According to GGA-PBEsol, a neutral Mo vacancy ($\mathrm{V_{Mo}}$) (next to 7 Mo and 7 Nb) in Nb$_{3}$Mo$_{4}$ (R3m, no. 160) (calculated in a cell of 28 atoms) has a density of states within about 0.4 eV of the Fermi energy of 0.774 states/eV per atom.